| Crystal | Space group | Case | Theory | Remark | Result |
|---|---|---|---|---|---|
| monoclinic InGaAlP3 | Cm | -0.8% isotropic strain within the (100) plane | r2SCAN | - | mh* (harmonic average over directions) 0.294 mₑ; elastic strain energy 1.574 meV atom⁻¹; average in-plane stress (σxx + σyy)/2 (tensile > 0) -1.393 GPa |
| monoclinic YAl3O6 | Pm | - | rSCAN | - | mh* (harmonic average over directions) 2.720 mₑ |
| InGaSSe | P-6m2 | - | PBE+D3(BJ) | - | mh* (harmonic average over directions) 0.222 mₑ |
| orthorhombic Ca2Mg2OF6 | Pmmn | +2% isotropic strain within the (001) plane | PBE+D3(BJ) | doubtful | mh* (harmonic average over directions) 9.335 mₑ |
| Cd3Sc2SiO8 | Cm | on the lattice of Cd3Ga2SiO8 | PBE | - | mh* (harmonic average over directions) 2.184 mₑ |
| trigonal K3As5O9 | P31m | - | PBE | doubtful | mh* (harmonic average over directions) 2.143 mₑ |
| monoclinic SnSi5C6 | Pm | - | GLLB-SC | - | mh* (harmonic average over directions) 0.585 mₑ |
| Ga3Al2BN6 | Cm | at 6 GPa | LDA | - | mh* (harmonic average over directions) 0.698 mₑ |